Simulation summary

amorphous InGaZnO4 (cooled at 270 K/ps), Ga atom (bonded to 4 O; to 5 O without the defect; 3.88 Å from the defect) at interstitial H (charge -1; as H on metal; nearest metals Zn at 1.6 Å, In at 2.1 Å, Ga at 2.3 Å, Ga at 2.9 Å and Ga at 3.0 Å) | LAK on r2SCAN geometries (remark: such values missed their lab check; a learned potential made the glass; usually not the lowest form at this charge) | ⁷¹Ga QCC (C_Q) 19.0 MHz